DFT results

Crystal	Method	Density of states within about 0.2 eV of the Fermi level [states/eV per atom]	Shear modulus (Hill average) [GPa]	Young's modulus (Hill average) [GPa]	Elastic constant C11 [GPa]	Elastic constant C12 [GPa]	Elastic constant C13 [GPa]
WC-type ZrSe	DFT (PBEsol)	0.103	80.04	199.6	189.9	80.84	101.9